Crystal	System	Theory	Remark	Result
β-Si3N4(0001) with 6.0 NH2 and 6.0 NH per nm²	reaction N-H* + SiH3(NSi2H6) → N-SiH2(NSi2H6)* + H2 (first ligand exchange), 1.50 nm² cell	r²SCAN+rVV10	this method missed its lab check on barriers	barrier height referenced to the adsorbed state 1.18 eV; energy of the transition state above the separated reactants 0.70 eV; activation energy of the reverse reaction starting from the adsorbed products 1.39 eV
amorphous SiO<sub>2</sub> surface bearing 4.1 OH per square nanometre	etch step (*O)2Si(OH)2 + HCl(g) → (*O)2SiCl(OH) + H2O(g) (HCl replacing OH), at a site where one Si atom starts bonded to O at 1.60, O at 1.63, O at 1.64, O at 1.64 Å, 1.45 nm² cell	rev-vdW-DF2//r²SCAN+rVV10	r2SCAN+rVV10 missed its lab check on barriers; one patch of a glass that a learned potential made; one site of one small amorphous model; the surface is metastable, as it has a lower form	E(TS) − E(adsorbed state) 0.90 eV; ΔE<sub>TS</sub> (relative to the separated reactants) 0.60 eV; E<sub>a</sub>,rev (from the adsorbed products) 0.26 eV
F-terminated Si(111) (one F per surface Si atom)	etch step (*Si)3SiF + H2O(g) → (*Si)3Si(OH) + HF(g) (H2O replacing F), 1.15 nm² cell	rev-vdW-DF2//r²SCAN+rVV10	r2SCAN+rVV10 missed its lab check on barriers	E<sub>act</sub> (adsorbed reactants → TS) 0.80 eV; ΔE<sub>TS</sub> vs. isolated reactants 0.58 eV; reverse barrier height measured from the adsorbed product state 0.56 eV; effective barrier (largest energy rise from an earlier to a later state along the pathway, including desorption) 0.80 eV
Si<sub>0.5</sub>Ge<sub>0.5</sub>(100)(2×1) with one Cl per dimer atom	etch step (*Si)SiCl3 + H(g) → *Si• + SiHCl3(g) (H• breaking the last Si-Si back bond; once the site has reacted with 2 Cl2), 1.22 nm² cell	HSE06-D3(BJ)//r²SCAN+rVV10 with a ωB97M-V cluster correction	r2SCAN+rVV10 missed its lab check on barriers; includes the strain of a crowded layer; one random arrangement of the alloy; semilocal DFT tends to lower or remove radicals' barriers; the saddle covers only part of the step	E(TS) − E(adsorbed state) 0.51 eV; ΔE<sub>TS</sub> (relative to the separated reactants) 0.52 eV; overall activation energy with desorption included, taken as the largest climb from any state to a later one 0.52 eV
chlorinated m-HfO<sub>2</sub>(-111) (2.3 terminal Cl/nm², 6.9 bridging Cl/nm²)	reaction Cl* + SiMe3(NMe2) → NMe2* + SiMe3Cl (SiMe3(NMe2) = (dimethylamino)trimethylsilane), 1.31 nm² cell	HSE06-D3(BJ)//r²SCAN+rVV10	r2SCAN+rVV10 missed its lab check on barriers; includes the strain of a crowded layer	surface reaction barrier starting from the adsorbed state 3.10 eV; saddle-point energy relative to the isolated reactants 2.46 eV